{"formula": "hexagonal YMnO₃", "sg": "P6₃cm, No. 185", "xc": "r²SCAN+U", "effective mass of conduction electrons within the a–b plane [m_e]": 0.68, "electron effective mass along [001] [m_e]": 11}
{"formula": "Li₂InGaTe₄", "sg": "I-4, No. 82", "xc": "r²SCAN+rVV10 shifted to the HSE06 gap", "refractive index for 589 nm light polarised normal to the c axis": 2.87, "refractive index n_c at 589 nm": 2.92}